Q: What does RPA@r2SCAN give for TlInF$_{2}$ in Amm2, #38?
A: The E$_{form}$ is -1.74 eV atom⁻¹.

Task: estimate the r²SCAN result for Fe3Al2 in Fdd2 (remark: doubtful: it includes the strain energy of another functional's geometry).
Answer: E$_{form}$ -0.15 eV atom⁻¹

Q: What does optB88-vdW give for La$_{2}$Zn$_{3}$Ag$_{5}$ in C2, #5 (remark: doubtful: it includes the strain energy of another functional's geometry)?
A: The E$_{form}$ is -0.21 eV atom⁻¹.

Q: What does PBEsol give for ZrKCl3 in P63/mmc?
A: The E$_{form}$ is -1.71 eV atom⁻¹.

Task: estimate the PET-OMat-S (machine-learned potential) result for Y$_{2}$Mn$_{3}$CoGa$_{4}$ in P$\bar{4}$m2, #115 (remark: not the ground state).
Answer: E$_{form}$ -0.33 eV atom⁻¹

Task: estimate the HSE06 result for Hf$_{2}$Ni$_{4}$ZnGa in P$\bar{3}$m1, #164 (remark: doubtful: it includes the strain energy of another functional's geometry).
Answer: E$_{form}$ -0.52 eV atom⁻¹

Task: estimate the r²SCAN result for Fe$_{3}$TlCd$_{2}$ in P4/mmm, #123.
Answer: E$_{form}$ 0.46 eV atom⁻¹

Q: What does SOGGA give for AgZn$_{5}$ in Cmmm, #65?
A: The E$_{form}$ is -0.01 eV atom⁻¹.

Q: What does PET-MAD-S 1.6 (machine-learned potential) give for Cd4S2SeTe in P3m1?
A: The E$_{form}$ is -0.72 eV atom⁻¹.

Q: What does PBEsol give for Ti$_{2}$V$_{2}$CN$_{3}$ in Cmmm, #65?
A: The E$_{form}$ is -1.40 eV atom⁻¹.

Task: estimate the MS0 result for Ga$_{7}$AlAs$_{2}$Sb$_{6}$ in R3m, #160 (remark: doubtful: it includes the strain energy of another functional's geometry).
Answer: E$_{form}$ -0.19 eV atom⁻¹

Q: What does r²SCAN give for Zr4MoN5 in R-3m?
A: The E$_{form}$ is -1.63 eV atom⁻¹.

Q: What does r²SCAN give for YNbCN in P$\bar{6}$m2, #187?
A: The E$_{form}$ is -1.08 eV atom⁻¹.

Q: What does mBEEF give for Pt$_{3}$Ni$_{4}$ in C2/m, #12 (remark: doubtful: it includes the strain energy of another functional's geometry)?
A: The E$_{form}$ is -0.13 eV atom⁻¹.

Task: estimate the PBEsol result for Y6Sc2CN in P4/mmm.
Answer: E$_{form}$ -0.35 eV atom⁻¹

Task: estimate the LDA result for In$_{3}$Ga$_{5}$P$_{5}$As$_{3}$ in Pmm2, #25 (remark: doubtful: it includes the strain energy of another functional's geometry).
Answer: E$_{form}$ -0.28 eV atom⁻¹

Q: What does r²SCAN give for Hf$_{3}$ZrSi$_{2}$Te$_{2}$ in P3m1, #156?
A: The E$_{form}$ is -0.86 eV atom⁻¹.

Q: What does PBEsol give for Mn$_{3}$Co$_{4}$Si in P4/mmm, #123?
A: The E$_{form}$ is -0.20 eV atom⁻¹.

Task: estimate the PBEsol result for InGa$_{2}$NSb$_{2}$ in Cm, #8.
Answer: E$_{form}$ 0.03 eV atom⁻¹

Q: What does r²SCAN give for RuMo$_{3}$ in P2$_{1}$/m, #11?
A: The E$_{form}$ is 0.25 eV atom⁻¹.

Q: What does AM05 give for Cs$_{2}$AuRhCl$_{6}$ in Fm$\bar{3}$m, #225 (remark: doubtful: it includes the strain energy of another functional's geometry)?
A: The E$_{form}$ is -1.00 eV atom⁻¹.

Q: What does r²SCAN give for CdScAu in P-62m?
A: The E$_{form}$ is -0.61 eV atom⁻¹.

Q: What does r²SCAN give for SrPt$_{2}$SiGe in I4mm, #107?
A: The E$_{form}$ is -0.85 eV atom⁻¹.

Task: estimate the PBEsol result for CrCo5 in Cmmm (remark: doubtful).
Answer: E$_{form}$ 0.04 eV atom⁻¹